Relaxed structures from a DFT study of Ge on Al's site next to Si on Al's site in Al2O3 (R-3c)

They can include metastable forms, forms that only their symmetry keeps from distorting, and reference structures, such as a clean host or a free molecule. Many lattices were held, and may come from another functional. Learned potentials proposed many of the starting structures, and made any amorphous part.

A supercell with the defect (74 Al, 1 Ge, 114 O and 1 Si atoms, charge -1, net moment 1 μB), relaxed in HSE06:
190
Lattice="4.7596 10.9917 -4.3321 7.1393 -9.6178 -4.3321 -11.8989 -1.374 -4.3321" pbc="T T T"
Al -0.015 0.012 -11.095
Al -0.023 -2.742 -10.591
Al -2.373 1.348 -10.591
Al 2.372 1.364 -10.596
O -3.114 -5.362 -9.763
O -0.92 -4.153 -9.803
O 1.442 -0.018 -9.764
O -0.702 1.277 -9.803
O 1.632 -2.852 -9.75
O -3.074 -2.785 -9.737
O -0.811 -1.273 -9.737
O 4.024 -1.257 -9.749
O -3.252 -0.068 -9.736
O 6.201 0.007 -9.743
O 4.02 1.262 -9.75
O -3.104 2.837 -9.75
O 1.651 2.833 -9.744
O -0.929 4.113 -9.745
O -3.132 5.352 -9.736
Al -4.76 -5.495 -8.9
Al 0 -5.487 -8.912
Al 2.38 -1.378 -8.9
Al 7.14 -1.367 -8.915
Al -4.755 2.747 -8.9
Al -0.007 2.74 -8.912
Al 4.754 2.746 -8.909
Al -2.43 6.845 -8.902
Si -2.378 -1.375 -8.724
Al -2.38 -4.135 -8.458
Al -4.768 0.005 -8.457
Al 0.012 0.004 -8.457
Al 9.52 -0.001 -8.49
Al -4.759 -8.241 -8.424
Al 2.371 -4.112 -8.413
Al 4.757 -0.004 -8.424
Al -2.383 4.107 -8.412
Al 2.369 4.083 -8.424
Al -4.773 8.251 -8.415
O -1.603 -2.652 -7.771
O -3.872 -1.409 -7.771
O -1.661 -0.064 -7.771
O -3.832 -9.618 -7.593
O -6.412 -8.361 -7.589
O -1.662 -8.351 -7.583
O -4.032 -6.764 -7.583
O 0.719 -6.741 -7.577
O -6.218 -5.51 -7.585
O -1.468 -5.493 -7.588
O 3.299 -5.471 -7.556
O -4.035 -4.252 -7.608
O 0.714 -4.221 -7.588
O 5.5 -4.22 -7.581
O -6.39 -2.631 -7.588
O 3.122 -2.632 -7.586
O 7.882 -2.625 -7.572
O 0.941 -1.371 -7.609
O 5.688 -1.374 -7.589
O 10.44 -1.373 -7.609
O -6.4 -0.105 -7.588
O 3.115 -0.113 -7.583
O 7.873 -0.111 -7.609
O -4.042 1.498 -7.608
O 0.732 1.473 -7.588
O 5.486 1.488 -7.593
O 10.248 1.481 -7.608
O -1.461 2.727 -7.588
O 3.304 2.734 -7.583
O 8.067 2.729 -7.573
O -6.219 2.752 -7.584
O -4.04 4.017 -7.585
O 0.719 3.991 -7.577
O 5.489 4.003 -7.576
O -6.412 5.611 -7.589
O -1.67 5.59 -7.557
O 3.107 5.562 -7.582
O -3.854 6.871 -7.581
O -6.426 8.137 -7.572
O -1.676 8.124 -7.573
O -4.035 9.731 -7.576
O 0.912 6.83 -7.527
Al -4.695 -2.726 -6.778
Al -0.05 -2.706 -6.778
Al 9.54 -2.741 -6.763
Al -2.391 1.306 -6.777
Al 7.137 1.352 -6.763
Al -7.135 -6.885 -6.733
Al -2.389 -6.87 -6.736
Al 2.368 -6.851 -6.72
Al 4.771 -2.739 -6.733
Al -7.132 1.382 -6.736
Al 2.385 1.363 -6.735
Al -4.772 5.499 -6.733
Al -0.01 5.474 -6.72
Al 4.758 5.486 -6.736
Al -2.384 9.623 -6.736
Al -0.005 -5.477 -6.264
Al 4.769 -5.497 -6.255
Al -7.118 -1.38 -6.264
Al 7.159 -1.358 -6.259
Al -0.013 2.732 -6.264
Al 4.772 2.744 -6.263
Al -9.521 2.758 -6.263
Al -2.383 6.876 -6.255
Al 7.136 6.861 -6.255
Al 2.382 -9.611 -6.243
Al -4.777 -5.481 -6.244
Al 2.376 -1.4 -6.244
Al -4.735 2.755 -6.244
Al 2.374 6.866 -6.243
O 6.385 0.125 -5.471
O 4.038 -9.725 -5.436
O 1.644 -8.134 -5.396
O 6.427 -8.123 -5.411
O -0.921 -6.872 -5.421
O 3.84 -6.866 -5.402
O -3.119 -5.673 -5.405
O 1.648 -5.62 -5.408
O 6.421 -5.605 -5.417
O -5.604 -4.064 -5.413
O -0.746 -3.991 -5.439
O 4.071 -4.017 -5.405
O -3.494 -3.083 -5.39
O 1.563 -2.824 -5.414
O -8.068 -2.739 -5.407
O 6.235 -2.736 -5.417
O -10.244 -1.479 -5.396
O -5.46 -1.481 -5.439
O -0.342 -1.488 -5.39
O 4.043 -1.49 -5.413
Ge -2.379 -1.375 -5.433
O -7.868 0.11 -5.42
O 1.713 0.133 -5.405
O -3.3 0.445 -5.39
O -0.93 1.347 -5.439
O -10.433 1.383 -5.417
O -5.73 1.415 -5.405
O 3.861 1.385 -5.411
O -7.888 2.649 -5.412
O 1.652 2.636 -5.421
O 6.435 2.629 -5.432
O -3.095 2.763 -5.414
O -5.49 4.244 -5.413
O -0.715 4.235 -5.408
O 4.036 4.221 -5.417
O -3.315 5.531 -5.405
O 1.464 5.489 -5.396
O 6.217 5.484 -5.417
O 4.033 6.738 -5.411
O -0.733 6.756 -5.402
O 6.415 8.35 -5.402
O 1.644 8.357 -5.436
O 3.841 9.609 -5.436
Al 4.767 -8.248 -4.583
Al 2.428 -4.156 -4.57
Al -9.516 0.005 -4.577
Al 4.77 -0.005 -4.58
Al 2.385 4.115 -4.577
Al -2.374 4.178 -4.57
Al 4.754 8.238 -4.583
Al -2.376 -4.208 -4.545
Al -4.833 0.04 -4.545
Al 0.073 0.043 -4.545
Al 2.38 -6.888 -4.083
Al -4.806 -2.825 -4.097
Al 0.092 -2.753 -4.098
Al 4.775 -2.746 -4.08
Al -7.165 1.402 -4.092
Al 2.419 1.381 -4.092
Al -2.421 1.453 -4.098
Al 0.016 5.503 -4.083
Al 4.765 5.493 -4.092
O 3.12 2.866 -3.251
O 3.109 5.379 -3.261
O 3.116 -5.402 -3.249
O 0.943 -4.143 -3.241
O -1.595 -2.939 -3.229
O 3.133 -2.87 -3.224
O -4.125 -1.272 -3.229
O 0.769 -1.254 -3.195
O -6.253 0.023 -3.25
O 3.324 -0.001 -3.245
O -1.416 0.086 -3.229
O -4.057 1.29 -3.194
O 0.769 1.281 -3.25
O -1.643 2.885 -3.241
O 0.928 4.123 -3.243
Al -2.379 -1.375 -2.567
Al 2.405 -1.374 -2.388
Al 0.009 2.748 -2.404
Al 0.006 -0.006 -1.911
